DFT results

At the r2SCAN+rVV10 level, the band of the Ga-C stretch of CH3 bonded to Ga and Mo (one mode per cell) at the reacting site after the step GaMe3 → GaMe2* + Me* on bare Mo(110) (1.1 nm² cell) (remark: the product may have lower forms) shows a mean bond length ⟨r⟩ of the stretching bonds of 2.050 angstrom and a k$_{∥}$ (Cartesian, interatomic, along the bond) of 6.6 eV/Å².
According to RPBE + harmonic transition-state theory on rescaled r2SCAN geometries and vibrations, carbon hopping between interstitial positions in Ta$_{4}$N$_{3}$ (space group I4/mmm) (on the way C takes a site of N and pushes that atom out, in the slowest direction, along [001]) (remark: not checked against measurements; a lower path may have been missed) has a base-10 logarithm of the diffusivity D (m²/s) at 100 °C of -63.9, a base-10 logarithm of the diffusivity D (m²/s) at 400 °C of -37.5, a base-10 logarithm of the diffusivity D (m²/s) at 800 °C of -25.2, an activation energy for diffusion from the Arrhenius slope at 400 °C of 4.39 eV and a log10 of the diffusion pre-exponential factor D$_{0}$ (m²/s) at 400 °C of -4.6.